PBEsol on HSE06 geometries predicts that N_O-Ga_Mg in magnesia (charge -1, spin 1/2, about C4v symmetry, nucleus: Mg with 1 N at 2.08 Å and 5 O at 2.12 to 2.13 Å, 3.98 Å from the atom with the most spin) (remark: this charge is never the stable one) has an e²qQ/h for ²⁵Mg of -4.80 MHz and a N↑ − N↓ in the atom's Voronoi cell of 0.012 electrons.

r²SCAN on HSE06 geometries gives Y_Zr-Mg_Zr in baddeleyite (zirconium dioxide) (charge 0, spin 1/2, about C1 symmetry, nucleus: Mg with 6 O at 1.98 to 2.30 Å, part of the defect, 2.3 Å from the atom with the most spin) an e²qQ/h for ²⁵Mg of 4.58 MHz and a N↑ − N↓ in the atom's Voronoi cell of 0.002 electrons.

PBEsol on HSE06 geometries gives Mg_Hf-C_O in baddeleyite-type hafnia (charge +1, spin 1/2, on the O site with 3 Hf at a mean 2.08 Å, about C1 symmetry, nucleus: Mg with 6 O at 1.97 to 2.46 Å and 1 C at 2.16 Å, part of the defect, 2.16 Å from the atom with the most spin) an e²qQ/h for ²⁵Mg of 10.2 MHz and a N↑ − N↓ in the atom's Voronoi cell of 0.048 electrons.

r²SCAN on HSE06 geometries predicts that V_N-Mg_B in c-boron nitride (charge -1, spin 1/2, about Cs symmetry, nucleus: Mg with 3 N at 1.93 to 1.95 Å, part of the defect, 2.28 Å from the atom with the most spin) has an e²qQ/h for ²⁵Mg of -12.7 MHz and a N↑ − N↓ in the atom's Voronoi cell of 0.077 electrons.

HSE06 hybrid DFT predicts that Mg_Ga-Mg_Ga in monoclinic gallium(III) oxide (charge +1, spin 3/2, on the Ga site with 6 O at a mean 2.00 Å and the Ga site with 6 O at a mean 2.00 Å, about C1 symmetry, nucleus: Mg with 6 O at 1.97 to 2.15 Å, part of the defect, 2.15 Å from the atom with the most spin) has an e²qQ/h for ²⁵Mg of -10.0 MHz, an EFG asymmetry parameter η of 0.78, a N↑ − N↓ in the atom's Voronoi cell of -0.008 electrons, a local s-channel spin population (PAW-sphere projection) of -0.002 electrons, a PAW-sphere p spin population of the atom of -0.002 electrons and an atomic d spin population ρd (PAW sphere) of -0.001 electrons.

DD-PBE0 on HSE06 geometries predicts that Mg_C-Al_C in cubic diamond (carbon) (charge 0, spin 1/2, about Cs symmetry, nucleus: Mg with 9 C at 1.82 to 2.09 Å and 1 Al at 2.16 Å, part of the defect, 3.59 Å from the atom with the most spin) has an e²qQ/h for ²⁵Mg of 8.68 MHz and a N↑ − N↓ in the atom's Voronoi cell of 0.008 electrons.

PBEsol on HSE06 geometries gives the Mg_Al defect in θ-aluminum oxide (charge +1, spin 1, on the Al site with 6 O at a mean 1.93 Å, about Cs symmetry, nucleus: Mg with 6 O at 1.94 to 2.12 Å, part of the defect, 2.11 Å from the atom with the most spin) an e²qQ/h for ²⁵Mg of -7.32 MHz and a N↑ − N↓ in the atom's Voronoi cell of -0.005 electrons.

r²SCAN on HSE06 geometries predicts that Li_i-Mg_Si in alpha-quartz silicon dioxide (charge +1, spin 1, about C2 symmetry, nucleus: Mg with 4 O at 1.87 to 1.96 Å and 1 Li at 2.58 Å, part of the defect, 1.96 Å from the atom with the most spin) (remark: the ground state is unsure) has an e²qQ/h for ²⁵Mg of 6.36 MHz and a N↑ − N↓ in the atom's Voronoi cell of -0.007 electrons.

PBEsol on HSE06 geometries gives Si_C-Mg_Si in 4H-silicon carbide (4H polytype, charge -1, spin 1/2, on the quasi-cubic site of C and the quasi-cubic site of Si, about C3v symmetry, nucleus: Mg with 4 C at 2.03 to 2.41 Å and 4 Si at 2.40 to 2.64 Å, part of the defect, 2.4 Å from the atom with the most spin) an e²qQ/h for ²⁵Mg of 18.8 MHz and a N↑ − N↓ in the atom's Voronoi cell of 0.072 electrons.

r²SCAN on HSE06 geometries gives P_Si-Mg_Si in β-silicon nitride (P6_3/m) (charge 0, spin 1/2, about C1 symmetry, nucleus: Mg with 4 N at 1.92 to 2.00 Å, part of the defect, 2.0 Å from the atom with the most spin) (remark: the sign means little, as η is near 1) an e²qQ/h for ²⁵Mg of -7.63 MHz.

r²SCAN on HSE06 geometries predicts that Mg_Al-Ca_Al in aluminum nitride (charge -1, spin 1/2, about Cs symmetry, nucleus: Mg with 4 N at 2.00 to 2.08 Å, part of the defect, 2.08 Å from the atom with the most spin) has an e²qQ/h for ²⁵Mg of 11.1 MHz and a N↑ − N↓ in the atom's Voronoi cell of -0.001 electrons.

DD-PBE0 on HSE06 geometries gives W_Hf-Mg_Hf in ordered Hf0.5Zr0.5O2 (Pc) (polar orthorhombic phase, Hf and Zr in alternate (001) planes, charge -2, spin 1, about C1 symmetry, nucleus: Mg with 6 O at 2.07 to 2.30 Å, part of the defect, 3.57 Å from the atom with the most spin) (remark: the sign means little, as η is near 1) an e²qQ/h for ²⁵Mg of -4.80 MHz.